Crystal, Case, Theory, Remark, Result
a-In–Ga–Zn–O with cation ratio In:Ga:Zn = 2:1:2, "Zn atom (bonded to 5 O at 1.96 to 2.49 Å), defect-free, quenched sample 4", HSE06 on r2SCAN geometries, such values missed their lab check; a learned potential made the glass, quadrupole coupling C_Q of ⁶⁷Zn -20.8 MHz
peroxide defect formed by hole self-trapping (charge state +2) in amorphous In-Ga-Zn-O (In:Ga:Zn = 2:1:1), "on atoms within a few Å of an O site at the top of the valence band, originally bonded to Zn at 1.90 Å, Ga at 1.97 Å, In at 2.05 Å", hybrid DFT (HSE06), "a learned potential made the glass; not checked against measurements, and a related check on crystals missed; one site in one model", transition level below conduction band (+2/0) 1.50 eV; transition level above valence band (+2/0) 0.89 eV